[r2SCAN meta-GGA] BaSr2CaSeS3 in Pm, no. 6: volume = 28.8 Å3/atom
[HSE06 hybrid DFT] ordered In0.4Ga0.6N in R3m, no. 160: formation energy = -0.22 eV/atom
[r2SCAN+SOC] Pr2Fe3CuB4 in C222, no. 21: density of electronic states g(E) within roughly 0.2 eV on either side of the Fermi level = 0.581 states/eV per atom, maximum local spin moment = 1.845 Bohr magnetons, magnitude of the largest atomic orbital magnetic moment = 0.432 Bohr magnetons
[r2SCAN meta-GGA] Bi4O7 in P-1, no. 2, (100) in-plane biaxial strain of +1.5%: maximum first-shell bond length around bismuth = 2.830 Å, out-of-plane strain normal to (100) = -0.897 %
[MGGAC] Ca2Zn4S2TeSe3 in C2, no. 5: computed band-gap energy = 2.35 eV
[mBEEF] NbTi2 in Fd-3m, no. 227: magnetization M = 0.74 μ_B/atom
[HSEsol] Hf3ZrPd6Ag2 in I4mm, no. 107: volume = 16.9 Å3/atom
[DFT-LDA] Ni2Ag3 in R-3m, no. 166 (remark: doubtful: it includes the strain energy of another functional's geometry): formation energy = 0.28 eV/atom